Simulation summary

montebrasite (LiHAlPO5), neutral aluminum vacancy (site 1 of 2), 36 atoms per supercell; r2SCAN meta-GGA; total magnetic moment per cell: 3 μB
orthorhombic iron disilicide, rhodium substitutional on iron (site 2 of 2), 1/8 substitution; mTASK; total magnetic moment per cell: 0.997 μB; highest spin magnetic moment among all atomic sites: 0.819 μB